Calculated properties

HSE06 hybrid DFT gives titanium incorporated on the silicon sublattice adjacent to nitrogen in an interstitial position in 4H-CSi (lowest-energy configuration for each charge state) (remark: not checked against measurements) a lowest principal value of the elastic dipole (positive if it expands the crystal) (charge 0) of 9.1 eV, a middle principal value of the elastic dipole (positive if it expands the crystal) (charge 0) of 18.2 eV and a highest principal value of the elastic dipole (positive if it expands the crystal) (charge 0) of 36.9 eV.
DFT (PBEsol) predicts that diffusion of the pair of substitutional Cu and a vacancy on Rh sites along the Σ5 (310)[001] symmetric tilt grain boundary in CsCl-type RhAl (remark: not checked against measurements) has a migration barrier (along [001]) of 2.11 eV, a migration barrier (along [1-30]) of 4.69 eV, a migration barrier in the easiest direction minus the bulk's of -1.36 eV and a migration barrier in the easiest direction minus the bulk's, plus the segregation energy of -2.71 eV.
HISS predicts that Cl on C's site in C (space group Fd-3m) (net spin 2 μB at charge -1 and 1 μB at charge -2) (remark: such values missed their lab check) has an emission width at 0 K (hole capture at charge -2) of 0.27 eV.
HISS gives tin substituting for zinc near the interface of amorphous Al₂O₃ on amorphous InGaZn₄O₇ (7.0 Å into the amorphous InGaZn4O7 from interface 2, at a site bonded to 4 O, Fermi level at the VBM of amorphous InGaZn4O7, against grey Sn and hcp Zn) (remark: one site in one model; a hybrid's energy for a metal is a doubtful reference; not checked against measurements) a formation energy (charge +2) of -5.14 eV.
r2SCAN meta-GGA predicts that interstitial Cu at the perfect screw dislocation in AsGa (space group F4̄3m) (Burgers vector 1/2⟨110⟩, line along ⟨110⟩, core structure: glide set, reconstructed with a double period, one defect per 16.0 Å of line) (remark: not checked against measurements) has a transition level above the bulk valence band (+1/0, at the core) of 0.49 eV and a transition level above the bulk valence band (0/-1, at the core) of 0.56 eV.
r²SCAN-D4/SMD//B3LYP-D4 with 12 explicit outer waters gives the aqueous-phase deprotonation [In(C₃H₄N₂)₂(H₂O)₄]³⁺ → [In(C₃H₄N₂)₂(OH)(H₂O)₃]²⁺ + H⁺ (ligand, in any protonation state: imidazole) (remark: the same calculation in ωB97M-V/SMD missed its lab check; the method's mean absolute error on like measurements is 2.6 log units; a structure keeps a stray imaginary mode) a pKa at 25 °C of 2.5.
r2SCAN meta-GGA gives helium in an interstitial position in AlCTi₂ (space group P6₃/mmc) (most favorable position, He surrounded by 2 Ti and 3 Al atoms) a shortest He-Ti distance of 1.99 Å, a shortest He-Al distance of 2.34 Å and a distance of He from the nearest ideal Al site of 1.79 Å.
HSE06 on r²SCAN geometries gives an O atom (bonded to 2 Ga and 1 Zn; 2.92 Å from the defect) at an O vacancy holding one H (charge +1; as H on metal; the missing O was bonded to 3 Ga; nearest metals Ga at 1.7 Å, Ga at 2.7 Å, Ga at 2.8 Å, Ga at 3.1 Å and Ga at 3.4 Å) in amorphous Ga-Zn-O with Ga:Zn = 5:1 (remark: such values missed their lab check; a learned potential made the glass; the sign means little, as η is near 1) a quadrupole coupling C_Q of ¹⁷O of 5.65 MHz.